DFT results

Crystal & System & Method & Remark & Result \\
\hline
isolated slab with 6 metal-atom layers built from bulk P42/nmc HfO₂ in the (110) orientation & indices referred to a 3.6 × 3.6 × 5.2 Å cell, 2 O adsorbed as peroxide per 26 Å² surface cell on each side & HSE06 on r2SCAN+rVV10 geometries & not checked against measurements & surface energy (mean of both faces, relative to the crystal and free O2 at 0 K) 2.01 J/m²; energy relative to the bulk monoclinic (P21/c) phase and free O2 at 0 K 699.2 meV per cation; energy of the crystal that it was cut from relative to the bulk monoclinic (P21/c) phase 154.7 meV per cation; magnitude of the difference between its faces' vacuum levels 0.01 eV \\
free-standing Hf₀.₅Zr₀.₅O₂ slab (parent phase: polar orthorhombic Pca21, orientation: (110), cation layers: 8) & P along c, Hf and Zr ordered on alternate planes, F substituted for 1 O per 37 Å² on each face, 2 F per O removed & r2SCAN+rVV10 & not checked against measurements & surface energy (mean of both faces, relative to the crystal and free HF and H2O at 0 K) 0.56 J/m²; energy relative to the bulk monoclinic (P21/c) phase and free HF and H2O at 0 K 201.0 meV per cation; energy of the crystal that it was cut from relative to the bulk monoclinic (P21/c) phase 39.3 meV per cation; energy change from the bare film (per O replaced by 2 F, taking up HF and giving off H2O, negative if favorable) -3.217 eV; magnitude of the difference between its faces' vacuum levels 0.00 eV; change in ionisation energy from the bare film (from the bulk band edge, mean of both faces) 2.16 eV \\
isolated slab with 6 metal-atom layers built from bulk P42/nmc ZrO₂ in the (110) orientation & 3.6 × 3.6 × 5.2 Å cell setting, 2×1 lateral supercell, adsorbate-free, no symmetry breaking allowed & r2SCAN+rVV10 & not checked against measurements; keeps its phase only while its symmetry is held & surface energy (mean of both faces) 2.03 J/m²; energy relative to the bulk monoclinic (P21/c) phase 618.5 meV per cation; energy above the lowest structure found for this film 104 meV per cation; magnitude of the difference between its faces' vacuum levels 0.00 eV \\